DFT results

## CuAg3Ge2S6 in P1
PET-OMAD-S (machine-learned potential) results
mean atomic volume: 21 Å^3/atom

## Fe3Al5 in P4/mmm, #123
HSE06 results
computed band gap: 0.0 eV

## Pd2AgSe4 in I41/amd, Au substituting for Ag, 1 in 4
v2-sregTM results
near-Fermi-level density of states (DOS, window half-width ≈ 0.4 eV): 0.481 states/eV per atom

## Ga3Al2As3Sb2 in Cm
r²SCAN results
unit-cell parameter a: 13.73 angstrom
b-axis length: 4.146 angstrom
c-axis lattice parameter: 10.15 angstrom